First-principles data

According to ωB97M-V//r2SCAN+rVV10, adsorbed H2S on a bare monoclinic HfO2 (001) surface (molecular adsorbate, areal density 0.95 nm⁻²) (remark: not checked against measurements; the surface is metastable, as it has a lower form; at best metastable, as a reacted form is lower in r2SCAN+rVV10) has a binding energy to the surface (negative if bound) of -1.00 eV.

At the HSE06-D3//r2SCAN+rVV10 level, pyridine adsorbed on amorphous SiO2 with 4.1 Si-CH3 per nm² (molecular adsorbate, areal density 0.69 nm⁻²) (remark: not checked against measurements; one small patch, and a learned potential made the glass) shows a binding energy to the surface (negative if bound) of -0.74 eV.

At the rev-vdW-DF2 level, atomic S adsorbed on bare CoSi2(111), ending in a Si-Co-Si trilayer (surface coverage 0.91 /nm²) (remark: not checked against measurements; a bond of the surface opens) shows a binding energy to the surface (negative if bound) of -4.69 eV.

At the HSE06-D3//r2SCAN+rVV10 level, GaEt3 adsorbed on Si(100)-(2×1), with one NH2 and one H on each dimer, and every NH2 on the same side of the row (coverage 0.85 per nm², intact) (remark: not checked against measurements) shows a binding energy to the surface (negative if bound) of -1.17 eV.

At the ωB97M-V//r2SCAN+rVV10 level, atomic N adsorbed on bare MgO(100) (coverage 0.71 per nm²) (remark: not checked against measurements) shows a binding energy to the surface (negative if bound) of -0.82 eV and a ΔE_ads relative to ½ N2(g) of 4.19 eV.

According to optB88-vdW//rev-vdW-DF2, SiH3CH2CHCH2 adsorbed on Ni-terminated δ-Ni2Si(100) (axes b < a < c) (remark: the same calculation in rev-vdW-DF2 missed its lab check) has a ΔE_ads (negative for stable adsorption) of -2.61 eV and a ΔE_f (vs. CH4(g), SiH4(g), H2(g)) of 0.39 eV.

At the optB88-vdW//rev-vdW-DF2 level, TiF4 on the Si-terminated (111) surface of C54-phase TiSi2 (remark: the same calculation in rev-vdW-DF2 missed its lab check) shows a ΔE_ads (negative for stable adsorption) of -0.31 eV and a reaction energy of formation from solid titanium, gaseous HF and gaseous H2 of -6.29 eV.

According to RPBE-D3//r2SCAN+rVV10, SiCl4 adsorbed on a free monolayer of MoSe2 (coverage 0.66 per nm², intact) (remark: not checked against measurements) has a binding energy to the surface (negative if bound) of -0.44 eV.